Compound & Symmetry & System & Functional & Remark & Result \\
\hline
amorphous form of Ga₂O₃ & - & Ga atom (bonded to 4 O; 3.36 Å from the defect) at interstitial H (charge -1; as a hydroxyl; nearest metals Ga at 2.5 Å, Ga at 2.5 Å, Ga at 2.7 Å, Ga at 2.9 Å and Ga at 3.1 Å) & r2SCAN & not checked against measurements; a learned potential made the glass; metals trap two of the electrons; without the cell's charged background, about 0.2 eV higher per unit of positive charge; with the core hole its sign may differ & initial-state Ga 1s core-level binding energy shift relative to the Ga average in the defect-free film -0.13 eV; initial-state chemical shift of the Ga 1s XPS binding energy from the same atom's defect-free value -0.04 eV \\
O vacancy with added 2 H near the interface of amorphous Al2O3 on ZnO(11-20) & - & at a depth of 0.5 Å in the ZnO from interface 1 & r2SCAN & one site in one model; not checked against measurements & E_pass (vs. H₂ molecules, E_F at ZnO midgap, exothermic if negative) -2.06 eV \\
V_O–2H complex near the HfO₂/Si(001) interface & - & d = 6.5 Å from interface 1 (upper Si(001)/a-HfO₂ interface) into amorphous HfO₂ & r2SCAN & one site in one model; shallow levels aren't counted & thermodynamically stable charge state with the Fermi level at the Si valence band maximum 2 e; stable charge state at the Si CBM 0.00 e \\
zircon (ZrSiO₄) & - & diffusion of interstitial Fe, path: the lowest for long-range travel along one line, charge +3 & HSE06 & the supercell may bias an open shell's anisotropy; not checked against measurements & lowest principal value of the migration dipole tensor, P_saddle − ⟨P_ground⟩ with the ground state averaged over its orientations (positive when it dilates the lattice) -2.0 eV; second-largest eigenvalue of the migration dipole tensor P_sad − ⟨P_gs⟩, ground state averaged over its orientations, positive sign for dilation 1.4 eV; largest principal value of the saddle-point elastic dipole tensor relative to the orientationally averaged ground-state dipole tensor (positive for lattice expansion) 3.9 eV \\
α-Al2O3 & R-3c & Ga on Al's site next to N on O's site, charge +2, spin 1/2, about C1 symmetry, nucleus: Ga with 5 O at 1.82 to 2.13 Å, part of the defect, 2.64 Å from the atom with the most spin & PBEsol on HSE06 geometries & - & ⁶⁹Ga nuclear quadrupole coupling eQV_zz/h 30.0 MHz; Voronoi spin population of the atom 0.006 electrons \\
amorphous In-Ga-Zn oxide (In:Ga:Zn = 1:4:1) & - & Ga atom (neighbours O at 1.85, 1.86, 1.92 and 2.00 Å; nearest metal In at 3.15 Å; 2.06 Å from the defect) at an O vacancy (charge +1; the missing O was bonded to 3 Ga; nearest metals Ga at 1.8 Å, Ga at 2.1 Å, Ga at 3.0 Å, Zn at 3.1 Å and Ga at 3.5 Å) & HSE06 on r2SCAN geometries & a learned potential made the glass; this form is never the stable one in HSE06 & s-projected atomic spin population (PAW sphere) 0.011 electrons; l = 1 projected spin population in the atom's PAW augmentation sphere 0.011 electrons; d spin density integrated over the atom's PAW sphere 0.008 electrons \\
gallium(III) arsenide (GaAs) & - & Fe interstitial defect (Feᵢ), total magnetization (μB): 4 for q = +2, 3 for q = +1, metastable minimum for q = +2 & DD-r2SCAN & one charge would lose its carrier to a band & (2+/+) thermodynamic transition level above the valence band edge -0.06 eV; (2+/+) thermodynamic transition level below the conduction band edge 1.40 eV \\
gaseous SeCl(OSiMe3)⁺ & - & doublet, cation of: chloro(trimethylsiloxo)selenium & ωB97X-D3(BJ) & - & R_Se–Cl 2.091 angstrom; R_Se–O 1.656 angstrom; angle between the Se–Cl and Se–O bonds 106 deg \\
RuAl & Pm-3m & free-standing 4.01 nm thick (110) film, 19 atomic layers, 300 K, current along [001] & PBEsol + non-self-consistent spin-orbit coupling on rescaled r2SCAN geometries & not checked against measurements; a slightly lower magnetic state may exist & ballistic Landauer conductance per unit width at μ − E_F = -0.2 eV 63.9 G₀/nm; ballistic Landauer conductance per unit width at μ − E_F = -0.1 eV 63.8 G₀/nm; ballistic Landauer conductance per unit width at μ − E_F = +0.1 eV 56.8 G₀/nm; ballistic Landauer conductance per unit width at μ − E_F = +0.2 eV 51.6 G₀/nm \\
amorphous Ga-Zn oxide (Ga:Zn = 1:1) & - & O atom (bonded to 2 Ga and 1 Zn at 1.83 to 1.99 Å), defect-free, quenched sample 4 & HSE06 on r2SCAN geometries & such values missed their lab check; a learned potential made the glass; the sign means little, as η is near 1 & NQCC C_Q for ¹⁷O -5.00 MHz \\
anatase (titania) & - & Bi substituting for Ti (Bi_Ti), spin-1/2 center with net charge 0 and nearly D_2d geometry & r2SCAN on HSE06 geometries & this charge is never the stable one & total spin population on the Bi atoms 0.20 electrons; total spin population on the O atoms 0.63 electrons; total spin population on the Ti atoms 0.16 electrons \\
decomposition of *(CH₃)₂NNH₂ to *N(CH₃)₂ and *NH₂ on NH-modified Rh(111) (NH coverage 7.9 nm⁻²) & - & slab area 1.01 × 10⁻¹⁴ cm² per cell & r2SCAN+rVV10//rev-vdW-DF2 & the same calculation in rev-vdW-DF2 missed its lab check on clean surfaces' barriers; the layer rearranges into a higher form than its reference, and a lower one may exist; the slab's lower magnetic state isn't used & forward barrier E_a,fwd, referenced to the adsorbed reactant 1.15 eV; E_TS relative to the gas-phase reactant 0.40 eV \\
H-covered GaP(001)-2×2 & - & neutral B atom on Ga's site, one H on each dimer, 1.18 nm² cell & rev-vdW-DF2//r2SCAN+rVV10 & r2SCAN+rVV10 missed its lab check & segregation energy from the tenth atomic layer to the second atomic layer (negative if favourable) -0.13 eV; segregation energy from the tenth atomic layer to the fourth atomic layer (negative if favourable) -0.44 eV; segregation energy from the tenth atomic layer to the sixth atomic layer (negative if favourable) -0.01 eV; segregation energy from the tenth atomic layer to the eighth atomic layer (negative if favourable) -0.12 eV \\
the transition state in the aqueous cleavage of the Si-Ge bond of SiH3-GeH3 (a cluster model of SiGe) by HF with H3O⁺ & - & 3 further explicit waters, etchant at 1 mol/L, its parts already together, direct path with no adduct; at this point: Si-F forms, Si-Ge breaks and 3 H transfers & ωB97M-V/SMD//B3LYP-D4 & - & WBI of the Si–Ge bond to the leaving group 0.51; IAO-derived charge of the silicon center 0.85 e; IAO partial charge of the leaving germanium atom -0.18 e; Wiberg index of the developing Si···F bond 0.42 \\
tantalum monophosphide (TaP) & I4₁md & freestanding (001) thin film (t = 1.14 nm), asymmetric slab of 8 atomic layers, ordered F adlayer (9 atoms/nm²) on the Ta-terminated top surface, 300 K, transport along the higher-conductivity in-plane <100> direction & PBEsol + non-self-consistent spin-orbit coupling on rescaled r2SCAN geometries & not checked against measurements; for the clean film: functionals differ widely on its moments & ballistic conductance ratio G/G_clean (same crystallographic direction) 0.740 \\
amorphous Ga-Zn-O with Ga:Zn = 5:1 & - & O atom (bonded to 3 Ga; 3.14 Å from the defect) at an O vacancy (charge +2; the missing O was bonded to 3 Ga; nearest metals Ga at 1.8 Å, Ga at 1.9 Å, Ga at 2.6 Å, Ga at 3.2 Å and Ga at 3.3 Å) & LAK on r2SCAN geometries & such values missed their lab check; a learned potential made the glass; includes a lasting rearrangement of the glass & NQCC C_Q for ¹⁷O 5.61 MHz \\